A surface Ta atom (bonded to H and 5 N; 0.5 Å below the adsorbate-free surface's top heavy atom) beside reacted HF (split into F (on Ta) and H (on Ta)) on bare cubic TaN(100), distorted (coverage 0.65 per nm²) was studied in r2SCAN on r2SCAN+rVV10 geometries (remark: the thin slab distorts; the surface is metastable, as it has a lower form; other products may be lower), where its Ta Bader charge (ground state) equals 1.97 e and its Ta Bader charge (core-hole state, incl. hole charge) equals 1.43 e.
Within r2SCAN+rVV10, single Ta atom on free-standing monolayer 1H-MoSe2 with a V_MoSe6 vacancy complex (one Mo and its six Se neighbours missing) (at the site where it adsorbs) is found to have an atoms-in-molecules (AIM) charge on Ta of 1.28 e, a site-projected moment of Ta (Hirshfeld scheme) of 0.01 Bohr magnetons, a total magnetic moment of 1 Bohr magnetons, a minimum Ta–Se separation of 2.59 angstrom and a minimum Ta–Mo separation of 2.96 angstrom.
A Ta atom (bonded to 5 Cl, and to O of the surface) of intact adsorbed TaCl5 on (101) surface of α-cristobalite SiO2 bearing 2.4 trimethylsiloxy and 2.4 OH groups per square nanometer (coverage = 0.61/nm2) was studied in r2SCAN on r2SCAN+rVV10 geometries (remark: one of several forms of this termination), where its Ta Bader charge (ground state) equals 2.55 e.
Ta substituting for Mo at the unstable stacking fault for 1/2[11-1] slip on (112) in molybdenum (Mo) (#229) was studied in r2SCAN, where its QTAIM charge of Ta in the site adjacent to the fault plane equals 0.57 e, its shortest interatomic distance from Ta at the site adjacent to the fault plane (closest site) equals 2.748 angstrom, its tantalum Bader net charge away from the fault (bulk-like site) equals 0.61 e, its Ta nearest-neighbour distance far from the fault plane equals 2.75 angstrom and its ΔV_rel at a site remote from the fault plane equals 2.0 Å³.